Computed values

Crystal; Symmetry; System; Theory; Remark; Result
β-Si3N4; P63/m; C on N's site next to Ge on Si's site, charge -1, on the N site with 3 Si at 1.73 to 1.74 Å, atom: Si with 1 C at 1.73 Å and 3 N at 1.75 to 1.76 Å, 1.7 Å from the defect; r2SCAN ΔSCF; "such values missed their lab check; the frozen core may make Si's shifts 10 to 20% too large"; "ΔBE(Si 2p) vs. defect-free bulk -1.53 eV; initial-state component of the silicon 2p XPS chemical shift, referenced to the defect-free host -1.40 eV; screening contribution to the Si 2p binding-energy shift with respect to the pristine crystal -0.13 eV"
one Ir adatom on strained Ru(0001) (εxx = εyy = +1.5%); -; -; transition-state theory on r2SCAN+rVV10; not checked against measurements; "rate constant k_hop(25 °C) per path, easiest direction 140 s⁻¹; rate constant k_hop(100 °C) per path, easiest direction 16000 s⁻¹; rate constant k_hop(250 °C) per path, easiest direction 3.7e+06 s⁻¹; rate constant k_hop(400 °C) per path, easiest direction 7.5e+07 s⁻¹"